DFT results

N12 predicts that the Hf5CN4 (110) surface (#139) (9.0-Å-thick slab) has a density of states within about 0.2 eV of the Fermi level of 0.261 states/eV per atom.

HSE gives Pd2NiSn4 (#166) a density of states within about 0.2 eV of the Fermi level of 0.293 states/eV per atom.

vdW-DF2 gives the (100) surface of BaMg2AgGa (I4mm) (7.0 Å film) (remark: doubtful) a density of states within about 0.2 eV of the Fermi level of 0.868 states/eV per atom.

r²SCAN+SOC gives the (010) surface of ZrMoSi (Pnma) (3.5 Å film) a density of states within about 0.2 eV of the Fermi level of 0.683 states/eV per atom.

HSE gives Fe4CoPt3 (#139) (remark: doubtful: the cells may be in different spin or electronic states, so their differences needn't come from the stated change) a density of states within about 0.2 eV of the Fermi level of 0.258 states/eV per atom, a spin polarisation near the Fermi level of -30.57 % and a largest spin moment on one atom of 3.530 μB.

AM05 gives Co2PtNi4 (#44) a density of states within about 0.2 eV of the Fermi level of 1.179 states/eV per atom, a spin polarisation near the Fermi level of -70.32 % and a largest spin moment on one atom of 1.734 μB.

r²SCAN+SOC gives the Ti3GaN (100) surface (#127) (8.5-Å-thick slab) a density of states within about 0.2 eV of the Fermi level of 0.982 states/eV per atom.

vdW-DF2 predicts that the LaFeSn3 (100) surface (#107) (9.3-Å-thick slab) has a density of states within about 0.2 eV of the Fermi level of 0.734 states/eV per atom, a spin polarisation near the Fermi level of -44.10 % and a largest spin moment on one atom of 1.971 μB.

GGA-PBEsol predicts that the GdFeC2 (010) surface (#38) (13.5-Å-thick slab) (remark: doubtful) has a density of states within about 0.2 eV of the Fermi level of 0.541 states/eV per atom, a spin polarisation near the Fermi level of -10.21 % and a largest spin moment on one atom of 6.888 μB.

PBEsol+D3(BJ) gives a (100)-oriented film of Mg3Si2 (roughly 8 Å in thickness, outermost Mg sites occupied by In) a density of states within about 0.2 eV of the Fermi level of 0.347 states/eV per atom.

HSE predicts that the Zr2CoGe (010) surface (#11) (11.2-Å-thick slab) has a density of states within about 0.2 eV of the Fermi level of 0.575 states/eV per atom.

MGGAC gives the BaNiSn (001) surface (#198) (13.7-Å-thick slab) a density of states within about 0.2 eV of the Fermi level of 0.416 states/eV per atom.

r²SCAN gives the Mg3Y2Au4 (10-10) surface (#164) (12.3-Å-thick slab) (remark: doubtful: the cell's symmetry or starting geometry may have kept it from a lower structure) a density of states within about 0.2 eV of the Fermi level of 0.534 states/eV per atom.

r²SCAN gives a (100)-oriented film of PdNiP (roughly 14 angstroms thick, using the ordered phase's crystallographic axes, outermost nickel atoms replaced by manganese) a density of states within about 0.2 eV of the Fermi level of 0.434 states/eV per atom, a spin polarisation near the Fermi level of -6.08 % and a largest spin moment on one atom of 3.458 μB.

HSEsol gives the LaMnFeSi2 (100) surface (#119) (5.9-Å-thick slab) a density of states within about 0.2 eV of the Fermi level of 0.399 states/eV per atom, a spin polarisation near the Fermi level of 28.45 % and a largest spin moment on one atom of 3.959 μB.

r²SCAN gives the PdNi4Cu4 (100) surface (#139) (7.6-Å-thick slab) a density of states within about 0.2 eV of the Fermi level of 0.734 states/eV per atom, a spin polarisation near the Fermi level of -60.21 % and a largest spin moment on one atom of 0.848 μB.

GGA-PBEsol gives the LaPt2Zn2 (100) surface (#139) (8.0-Å-thick slab) (remark: doubtful) a density of states within about 0.2 eV of the Fermi level of 0.466 states/eV per atom.

HISS gives the SrNi3Ge2 (10-10) surface (#194) (3.5-Å-thick slab) a density of states within about 0.2 eV of the Fermi level of 0.663 states/eV per atom.

HSE12s predicts that the Hf3Co2Au3 (10-10) surface (#189) (6.0-Å-thick slab) has a density of states within about 0.2 eV of the Fermi level of 0.478 states/eV per atom.

GGA-PBEsol predicts that Al4N2PAs (P3m1) has a density of states within about 0.2 eV of the Fermi level of 0.057 states/eV per atom.

GGA-PBEsol predicts that Hf5Ru4Zn (P4/mmm) has a density of states within about 0.2 eV of the Fermi level of 0.197 states/eV per atom, a shear modulus (Hill average) of 93.31 GPa, a Young's modulus (Hill average) of 240.3 GPa, an elastic constant C11 of 349.8 GPa, an elastic constant C12 of 111.9 GPa and an elastic constant C13 of 123.9 GPa.

LDA gives the (0001) surface of Sc4Rh2Ga (R-3m) (14.5 Å film) a density of states within about 0.2 eV of the Fermi level of 0.675 states/eV per atom.

HSE03 predicts that the (001) surface of V2NiSi2 (C2/m) (15.2 Å film) has a density of states within about 0.2 eV of the Fermi level of 0.474 states/eV per atom.

GGA-PBEsol predicts that WMo2Ru3 (P-6m2) has a density of states within about 0.2 eV of the Fermi level of 0.872 states/eV per atom, a shear modulus (Hill average) of 132.8 GPa, a Young's modulus (Hill average) of 348.6 GPa, an elastic constant C11 of 489.4 GPa, an elastic constant C12 of 256.6 GPa and an elastic constant C13 of 178.4 GPa.

MGGAC predicts that the (110) surface of Mg3Sc4Hf (P4/mmm) (11.4 Å film) has a density of states within about 0.2 eV of the Fermi level of 1.036 states/eV per atom.

vdW-DF2 predicts that a (110)-oriented film of AuAg8 (~12 Å slab cut parallel to the {100} planes of the cubic parent structure) has a density of states within about 0.2 eV of the Fermi level of 0.283 states/eV per atom.

vdW-DF3-opt1 gives IrCo4Al5 (P4/mmm) a density of states within about 0.2 eV of the Fermi level of 0.445 states/eV per atom.

GGA-PBEsol gives the LaAg5Zn7 (100) surface (#5) (9.1-Å-thick slab) a density of states within about 0.2 eV of the Fermi level of 0.401 states/eV per atom.

r²SCAN+SOC predicts that the Au3Ag4In2 (001) surface (#12) (8.2-Å-thick slab) (remark: doubtful) has a density of states within about 0.2 eV of the Fermi level of 0.343 states/eV per atom.

r²SCAN gives manganese metal (#223) a density of states within about 0.2 eV of the Fermi level of 1.638 states/eV per atom.

r²SCAN+rVV10 gives the Ni7In3 (100) surface (#12) (19.5-Å-thick slab) a density of states within about 0.2 eV of the Fermi level of 0.932 states/eV per atom.

r²SCAN+rVV10 predicts that MnCoPt2Ni2 (P2/m) has a density of states within about 0.2 eV of the Fermi level of 0.653 states/eV per atom, a spin polarisation near the Fermi level of -44.48 % and a largest spin moment on one atom of 3.811 μB.